First-principles data

- Si(110), with one H on each top Si atom, etch step (*Si)(*SiH)2SiH + Br(g) → (*Si)(*SiH)2Si• + HBr(g) (Br• taking H), 1.25 nm² cell: HSE06-D3(BJ)//r2SCAN+rVV10 with a ωB97M-V cluster correction (remark: not checked against measurements) desorption energy of the gas-phase product 0.16 eV
- SiH$_{4}$ on Si-terminated C54 TiSi$_{2}$(111) with 10.3 preadsorbed Cl atoms per nm², in-plane cell area 1.36 nm²: optB88-vdW//rev-vdW-DF2 (remark: the same calculation in rev-vdW-DF2 missed its lab check on clean surfaces; the surface itself rearranges; the layer rearranges into a lower form than its reference; a pose with a barely broken bond is lower; an adsorbed state may be short-lived; the layer has a lower arrangement that the search missed; may include a further rebuilding of the surface) adsorption energy penalty vs. the clean surface (positive = weaker binding) -0.04 eV
- α-cristobalite SiO$_{2}$(101) with a single-silanol density of 4.9 nm⁻², band of the O-H stretch of hydrogen-bonded OH bonded to Ge (the higher in wavenumber of 2 such; one mode per cell) at the reacting site after the step Ge-O-H* + Hf(NMe2)4 → Ge-O-Hf(NMe2)3* + HNMe2 (earlier: GeCl4 binds at O-H and loses Cl as HCl, then H2O replaces the grafted group's Cl with OH, releasing HCl (three times)), in-plane cell area of 1.6 nm²: PBEsol (remark: not checked against measurements; the product may have lower forms; rough, from few k-points) IR band intensity per simulation cell (sum over both field directions parallel to the surface) 1100 km/mol
- wurtzite AlN (space group P63mc), S on N's site next to Zr on Al's site, charge -1, spin 1/2, about C1 symmetry, nucleus: Al with 4 N at 1.83 to 1.91 Å, 3.12 Å from the atom with the most spin: r2SCAN on HSE06 geometries (remark: the ground state is unsure) ²⁷Al quadrupolar coupling constant -5.11 MHz, Voronoi atomic spin population ρ 0.002 electrons